Computed values

According to DFT (r2SCAN), Cu6AlGe (Pmm2) has a real part of the dielectric function at 633 nm of -7.1 and an ε″(633 nm) of 6.7.

At the DFT (r2SCAN) level, YZrCu2 (P4/mmm) shows a real part of the dielectric function at 633 nm of -1.3 and an ε″(633 nm) of 14.

At the DFT (r2SCAN) level, Sc4Ru2GaSn (R-3m) shows a real part of the dielectric function at 633 nm of 5.6 and an ε″(633 nm) of 12.

At the DFT (r2SCAN) level, SrIrIn (C2/m) shows a real part of the dielectric function at 633 nm of 4.6 and an ε″(633 nm) of 18.